Computed values

At the DFT-HSE06 level, the complex formed by a Si-on-Hf substitution and a Zr-on-Hf substitution in monoclinic hafnium(IV) oxide in P21/c (charge -1, spin 1/2, about C1 symmetry, nucleus: Hf with 7 O at 2.03 to 2.24 Å, 3.46 Å from the atom with the most spin) (remark: the isotropic part lacks core polarization) shows an isotropic hyperfine coupling constant of ¹⁷⁷Hf of 15.3 MHz and a dipolar ¹⁷⁷Hf hyperfine coupling constant T (A∥ = a_iso + 2T) of 0.95 MHz.